Calculated properties

formula; space group; theory; compression modulus [GPa]
KSiH3; P21/m; PET-OMAD-S (machine-learned potential); 13